crystal & system & method & remark & core-level Si 2p3/2 binding energy (from the vacuum level of the adsorbate-free surface, calibrated to one measured line) [eV] & core-level Si 2p3/2 binding-energy shift (relative to the substrate's own line) [eV] & initial-state part of the Si 2p3/2 shift (relative to the substrate's own line) [eV] & final-state (screening) part of the Si 2p3/2 shift (relative to the substrate's own line) [eV] \\
\hline
Si(100)-(2×1), with one H on each dimer atom & surface Si atom (bonded to 3 Si, and to O of the adsorbate; level with the adsorbate-free surface's top heavy atom) beside reacted acetone (turned into C3H7O (with H from the slab, on Si)), coverage 0.85 per nm² & r2SCAN ΔSCF on r2SCAN+rVV10 geometries & other products may be lower & 104.67 & 0.82 & 0.45 & 0.37 \\